cubic barium cerium ruthenium oxide Ba₂CeRuO₆ in No. 225
functional: SevenNet-0 (machine-learned potential)
heat of formation: -2.5 eV atom⁻¹

hexagonal SiS₂ in No. 194
functional: optB88-vdW
heat of formation: -0.2 eV atom⁻¹
experiment: SiS2 (Ibam): formation enthalpy = -250.6 kJ/mol (298 K)

monoclinic hafnium zirconium silicide HfZr₃Si₄ in No. 6
functional: DFT (PBEsol)
heat of formation: -1.0 eV atom⁻¹

rhombohedral CdB₂ZrO₆ in No. 148
functional: DFT (PBE)
heat of formation: -2.5 eV atom⁻¹

monoclinic Co-Fe compound Co₃Fe in No. 12
functional: DFT (PBEsol)
heat of formation: 0.0 eV atom⁻¹

orthorhombic HfGeSi₂O₈ in No. 47
functional: DFT (PBEsol)
heat of formation: -2.5 eV atom⁻¹

monoclinic AsSb₃SeTe₅ in No. 8
functional: rSCAN
remark: doubtful: it includes the strain energy of another functional's geometry
heat of formation: 0.0 eV atom⁻¹

SC16 GaAs in Pa-3
functional: DFT (r2SCAN)
remark: doubtful: it includes the strain energy of another functional's geometry
heat of formation: -0.3 eV atom⁻¹
experiment: GaAs (F-43m): formation enthalpy = -17 kcal/mol, or -0.369 eV/atom (298 K)